Simulation summary

formula  space group  case  functional  remark  result
N on O's site in amorphous InGaZnO4 (cooled at 3 K/ps)  -  at an O site originally bonded to Ga at 1.88 Å, Zn at 2.02 Å, Zn at 2.10 Å, In at 2.29 Å  DFT-r2SCAN  a learned potential made the glass; not checked against measurements, and a related check on crystals missed; one site in one model; includes a lasting rearrangement of the glass  transition level ε(+/-) measured from the VBM 1.17 eV
amorphous 3:1:1 indium-gallium-zinc oxide  -  O atom (neighbours In at 2.05 Å (which has 5 O), In at 2.11 Å (4 O), In at 2.13 Å (5 O); 3.69 Å from the defect) at an O vacancy holding one H (charge 0; as H on metal; the missing O was bonded to 3 In; nearest metals In at 1.9 Å, In at 2.1 Å, In at 2.5 Å, Zn at 2.6 Å and In at 3.6 Å)  LAK on r2SCAN geometries  not checked against measurements; a learned potential made the glass; this form is never the stable one in HSE06  ¹⁷O isotropic hyperfine coupling constant -27.6 MHz; ¹⁷O hyperfine principal value (smallest in magnitude) -18.5 MHz; ¹⁷O hyperfine principal value (intermediate in magnitude) -18.6 MHz; principal value of A(¹⁷O) with the largest magnitude -45.8 MHz
isolated Rh adatom on one pseudomorphic Rh layer grown on Ir(111)  -  -  transition-state theory on RPBE with r2SCAN+rVV10's prefactor  not checked against measurements; functionals disagree on its spin; the added element's arrangement is assumed  hop frequency per pathway in the easiest direction at 25 °C 1.1e+10 s⁻¹; hop frequency per pathway in the easiest direction at 100 °C 3.2e+10 s⁻¹
amorphous SiO2 film surface with an areal OH density of 4.1/nm²  -  dicobalt hexacarbonyl tert-butylacetylene adsorbed, simulation cell cross-section 1.45 nm²  r2SCAN+rVV10  one patch of a glass that a learned potential made; the slab has a lower form  Δμ_z of the cell on adsorption, with z along the outward normal and positive meaning positive end outward -0.13 e Å; adsorption-energy ZPE correction 0.03 eV; entropy change upon adsorption within the harmonic approximation, T = 250 °C, p = 1 bar -223 J/(mol K)
the reaction CH3N(C)CH* → CH3NC* + CH* on Ru(0001)  -  -  harmonic transition-state theory on optB88-vdW//rev-vdW-DF2  the same calculation in rev-vdW-DF2 missed its lab check on barriers  log10 k_f(200 °C) in s⁻¹ 9.2; log10 k_f(300 °C) in s⁻¹ 9.9; log10 k_f(400 °C) in s⁻¹ 10.5; log10 of the reverse rate coefficient in s⁻¹ per surface site at 300 °C, for unit coverages of the reacting species 1.8
InN  -  Ta_In  DFT-HSE06  -  shortest Ta–N bond length, q = +2 1.96 angstrom; off-centre displacement of the Ta atom at charge +2 0.01 angstrom
diamond cubic Si  Fd-3m  interstitial Cl  r2SCAN with HSE06 band edges + a hydrogenic model with r2SCAN's band mass  a lower state may be missing  transition level ε(+/0) measured from the VBM 1.11 eV; transition level ε(+/0) measured down from the CBM 0.03 eV
slab model of the monoclinic ZrO2 (111) surface (P21/c, free-standing, 5 cation layers)  -  relaxed in-plane lattice parameters, as-cut surface areas, clean surfaces  r2SCAN+rVV10  not checked against measurements  mean cation–anion bond length in cation layer 1 (numbered from the surface, average of the two faces) 2.108 angstrom; mean cation–anion bond length in cation layer 2 (numbered from the surface, average of the two faces) 2.129 angstrom; mean cation–anion bond length in cation layer 3 (numbered from the surface, average of the two faces) 2.130 angstrom
Pd segregated at the Σ5 (210)[001] symmetric tilt grain boundary in fcc Cu  -  1 solute atom per 0.86 nm²  DFT-PBEsol  only its sign in r2SCAN was checked against measurements  free-surface minus interface segregation energy per solute atom (Rice-Wang, negative = embrittling), with the solute at its as-cleaved surface site 0.36 eV
anatase modification of TiO2  -  (100)-oriented film under -1% biaxial strain, space group Imma  r2SCAN+rVV10  not checked against measurements  calculated bandgap 2.53 eV
the reaction NH2* + O* → NH* + OH* on Si-terminated tetragonal WSi2(112)  -  -  rev-vdW-DF2  this method missed its lab check; the surface itself rearranges  E_a relative to separately adsorbed reactants 1.15 eV
dissociative electron ionisation of isolated Rh(CO)(NO) (products: Rh(NO), CO⁺, 2 e⁻)  -  -  PBE0-D3(BJ)//ωB97X-D3(BJ)  not checked against measurements  thermochemical threshold E_th(0 K) 16.04 eV
amorphous ZrSiO4  -  reaction Si-O + H2O → Si-OH + H-O of one molecule with one Si-O bond, at one 1.58 Å bond picked as typical, with the attacked Si bonded to 4 O, and the leaving O to 1 Si and 1 Zr at an angle of 140° to the bond  rev-vdW-DF2 on r2SCAN+rVV10 geometries  barely checked against measurements; a learned potential made the glass; other bonds change too; probably about 0.2 eV too low, to judge by coupled cluster on molecules; the search is unsure in glasses with a metal; the attacked bond doesn't fully break  energy of the transition state with respect to the separated reactants (free molecule and glass) 1.16 eV
carbon-depositing step CH2C* → CH2* + C* on the (211) face of rhodium  -  -  rev-vdW-DF2  this method missed its lab check  E_a from the adsorbed reactant 1.27 eV
ferroelectric orthorhombic HfO2  -  diffusion of interstitial Al, path: the lowest for long-range travel along one line, charge +1  DFT-r2SCAN  not checked against measurements  lowest principal component of the activation elastic dipole tensor, transition state minus the orientation average of the ground state (positive if the crystal expands) -5.9 eV; second-largest eigenvalue of the migration dipole tensor P_sad − ⟨P_gs⟩, ground state averaged over its orientations, positive sign for dilation 2.5 eV; largest eigenvalue of ΔP_ij = P_ij(saddle) − ⟨P_ij(ground state)⟩ averaged over orientations (positive for lattice expansion) 11.6 eV
β-Ga2O3  C2/m  vacancy of Ga, charge +2, spin 3/2, on the Ga site with 4 O at a mean 1.84 Å, about C1 symmetry, nucleus: O with 2 Ga at 1.98 to 2.00 Å, with the most spin  DFT-HSE06  a lower, rearranged state exists; the state is in doubt; the ground state is unsure  a_iso(¹⁷O) -14.9 MHz; ¹⁷O dipolar hyperfine coupling T (A∥ = a_iso + 2T) -45.4 MHz; electric quadrupole interaction constant eQV_zz/h of O-17 -15.0 MHz; quadrupole asymmetry parameter 0.28; N↑ − N↓ in the atom's Voronoi cell 0.950 electrons; s contribution to the site's PAW-sphere spin magnetisation 0.013 electrons
β-Si3N4 (10-10) facet modified from the bare state by swapping out 2 N for 3 O at a coverage of 2.3 swaps per nm²  -  1.32 nm^2 surface supercell  r2SCAN+rVV10  a rebuilt layer, which a real surface needn't reach  Q_Bader (mean) of added O bound to 2 Si -1.66 e; mean length of the O-Si bonds formed by added O with Si coordination number 2 1.671 angstrom
gaseous IrF  -  name: iridium monofluoride  ωB97X-D3(BJ)  -  zero-point energy 0.038 eV; vibrational frequency (harmonic) 609 1/cm
Si2N2O glass  -  reaction Si-O + HF → Si-F + H-O of one molecule with one Si-O bond, lowest of all such bonds tested  rev-vdW-DF2 on r2SCAN+rVV10 geometries  the same calculation in r2SCAN+rVV10 missed its lab check on reaction energies; a learned potential made the glass  product-state energy with the free molecule plus empty glass as the zero of energy (negative = more stable) -1.10 eV
amorphous 10:1:1 indium-gallium-zinc oxide  -  In atom (bonded to 6 O at 2.07 to 2.33 Å), pristine structure from quench run 1  DFT-r2SCAN  such values missed their lab check, which had only other elements; a learned potential made the glass  ¹¹⁵In nuclear quadrupole coupling constant (C_Q) 153 MHz; η (EFG) 0.03
a Si dangling bond (backed by two Ge and one Si) near the interface of HfO2/SiO2 on Si0.75Ge0.25(001) strained to Si  -  0.6 Å into the Si0.75Ge0.25 from interface 4, the lower (001) face of Si0.75Ge0.25 against SiO2  DFT-HSE06  one site in one model; one charge is only metastable; this method failed its lab check on Si and SiC  +1/0 trap level above the Si0.75Ge0.25 valence band edge -0.30 eV; E_CBM(Si0.75Ge0.25) − ε(+1/0) 1.22 eV; thermodynamic transition level ε(+1/0) relative to the valence band maximum of amorphous HfO2 3.20 eV; conduction band minimum of amorphous HfO2 minus the (+1/0) charge transition level 2.36 eV; thermodynamic transition level ε(+1/0) relative to the valence band maximum of amorphous SiO2 3.77 eV; conduction band minimum of amorphous SiO2 minus the (+1/0) charge transition level 3.70 eV
amorphous 1:3:6 indium-gallium-zinc oxide  -  Zn atom (with a share of the trapped electrons; neighbours O at 2.02, 2.03 and 2.22 Å; nearest metal Zn at 2.36 Å; 3.41 Å from the defect) at interstitial H (charge -1; as a hydroxyl; nearest metals Zn at 2.5 Å, Zn at 2.5 Å, Zn at 2.6 Å, Zn at 2.8 Å and Zn at 3.0 Å)  DFT-r2SCAN  such values missed their lab check; a learned potential made the glass; it may ionize in a larger cell; metals trap two of the electrons, and in HSE06 such forms are almost never as stable as charge +1  QCC C_Q for Zn-67 -24.0 MHz; η (EFG) 0.71
Ag at the Σ9 symmetric tilt boundary with GB plane (221) and tilt axis [1-10] in bcc Mo  -  solute on the most highly compressed Mo site, 0.89 nm² of boundary per solute atom  DFT-r2SCAN  this method missed its lab check  segregation energy ΔE_seg from a bulk Mo substitutional site (negative if bound) -0.98 eV
bulk Al2O3  R-3c  etch reaction 1/2 Al2O3(s) + 3 HCl(g) + 2 pyridine(g) → AlCl3(py)2(g) + 1.5 H2O(g) (py = pyridine)  r2SCAN+rVV10  -  energy of the overall reaction per atom removed -1.02 eV